When Ca on Y's site next to Hf on Y's site in cubic Y2O3 in Ia-3 (charge -1, spin 1/2, on the Y site with 6 O at a mean 2.28 Å and the Y site with 6 O at a mean 2.28 Å, about C1 symmetry, nucleus: Y with 6 O at 2.27 to 2.35 Å, with the most spin) is calculated with PBEsol on HSE06 geometries (remark: hardly checked against measurements for such a metal; the orbital term is left out, and may be large; the isotropic part lacks core polarization), the A_iso(⁸⁹Y) is -50.3 MHz and the axial component b of the ⁸⁹Y hyperfine tensor (where A∥ = a + 2b) is -1.87 MHz.

We ran DD-PBE0 on HSE06 geometries on Y on Al's site next to Zn on Al's site in α-Al2O3 in R-3c (charge +1, spin 1, about C1 symmetry, nucleus: Y with 8 O at 2.07 to 3.03 Å, part of the defect, 3.09 Å from the atom with the most spin) (remark: the isotropic part lacks core polarization) and found that its A_iso(⁸⁹Y) is -5.38 MHz and its axial component b of the ⁸⁹Y hyperfine tensor (where A∥ = a + 2b) is -1.39 MHz.